DFT results

* ZrTe5 (space group Cm): r2SCAN+rVV10 stiffness coefficient c11 52.6 GPa, stiffness coefficient c12 16.6 GPa, stiffness coefficient c13 3.7 GPa, stiffness coefficient c22 84.8 GPa, stiffness coefficient c23 9.2 GPa, stiffness coefficient c33 29.9 GPa